According to PBEsol, Ti6V2FePt3N3 (C2/m) (remark: doubtful: it relaxed to a cell whose proportions differ from the given one's by over 8%) has a formation energy of -1.14 eV per atom.
At the GAM level, Rb2NaZrOF5 (I4mm) (remark: doubtful: it includes the strain energy of another functional's geometry) shows a formation energy of -3.05 eV per atom.
At the PET-OMat-S (machine-learned potential) level, Y3AgAl3Ge2 (P-62m) shows a formation energy of -0.66 eV per atom.
At the SOGGA level, NaYTl2Cl6 (R-3) (remark: doubtful: it includes the strain energy of another functional's geometry) shows a formation energy of -1.66 eV per atom.
At the r2SCAN level, Co3Ni2Si10 (I4/mmm) shows a formation energy of -0.43 eV per atom.
According to vdW-DF2, Ta2NbAsP2 (Amm2) (remark: doubtful: it includes the strain energy of another functional's geometry) has a formation energy of -0.54 eV per atom.
At the PBEsol level, Rb2K2BeAs2 (R-3m) shows a formation energy of -0.38 eV per atom.
According to SevenNet-0 (machine-learned potential), Co2Se3 (R-3c) has a formation energy of -0.29 eV per atom.
According to PET-MAD-S 1.6 (machine-learned potential), Ta2Ir2AlSb (I-42d) has a formation energy of -0.64 eV per atom.
According to r2SCAN, LaScO3 (R-3c) has a formation energy of -3.86 eV per atom.
At the PET-OMat-S+D3(BJ) (machine-learned potential) level, LiCl (P63/mmc) shows a formation energy of -2.08 eV per atom. In the lab, LiCl (phase not stated) shows a formation enthalpy of -409 kJ/mol (standard enthalpy).
According to OFR2, CaMgAl4 (F-43m) has a formation energy of -0.16 eV per atom.